formula & system & theory & remark & result \\
\hline
isolated system of one neutral manganese atom and one neutral lutetium atom & lowest electronic state found, spin-unrestricted & scalar-relativistic r2SCAN & - & net number of unpaired spins (1.3 Å apart) 0.00; net number of unpaired spins (1.4 Å apart) 0.00; net number of unpaired spins (1.5 Å apart) 2; net number of unpaired spins (1.6 Å apart) 2 \\
reactant-complex minimum on the gas-phase potential energy surface for HfCl$_4$ + Si(NH$_2$)$_3$ → HfCl$_3$ + SiCl(NH$_2$)$_3$ & doublet; second reactant: a molecular model of a K centre, which is a threefold Si with an unpaired electron; surface modeled: silicon nitride & PBE0-D3(BJ)//ωB97X-D3(BJ) & not checked against measurements; strong spin-orbit coupling is left out & enthalpy at 298 K relative to the separated reactants -139.2 kJ/mol \\
attack by the O atom of aqueous NH$_2$OH on SiO$_2$ (modeled by the Si(OH)F$_2$-OSiH$_3$ cluster) with rupture of the Si–O bond & 3 further explicit waters, etchant at 1 mol/L, associative path & ωB97M-V/SMD//B3LYP-D4 & this method missed its lab check & electronic energy of the third intermediate relative to the separated reactants (adduct) -31.3 kJ/mol; electronic energy of the fourth transition state relative to the separated reactants (Si-O breaks) -24.4 kJ/mol; electronic energy of the product complex relative to the separated reactants -60.5 kJ/mol \\
gaseous WH2Cl4 & name: tetrachlorodihydridotungsten & ωB97M-V//ωB97X-D3(BJ) & not checked against measurements & vertical ionization energy 10.37 eV; adiabatic ionization energy (the cation is rearranged) 7.59 eV; vertical electron affinity 3.15 eV; adiabatic electron affinity 3.55 eV; anion vertical detachment energy 3.84 eV \\